First-principles data

We ran r2SCAN on Cd2(BO3)(OH)·H2O (P1) and found that its DOS effective mass m_d* of the conduction band is 0.41 m₀, its 300 K effective density of conduction-band states N_C is 6.6e+18 cm^-3, its spacing of the two lowest CBs is 4.13 eV, its m_h is 3.2 m₀, its m*_DOS,h is 7.8 m₀ and its effective density of states at the valence band edge at 300 K is 5.5e+20 cm^-3.

When V5O12 (No. 5) is calculated with r2SCAN+U, the DOS effective mass m_d* of the conduction band is 5.3 m₀, the 300 K effective density of conduction-band states N_C is 3.1e+20 cm^-3, the ΔE to next CB (same spin) is 0.01 eV, the energy offset to the CBM of the other spin channel is 0.05 eV, the m_h is 6.4 m₀ and the m*_DOS,h is 8.1 m₀.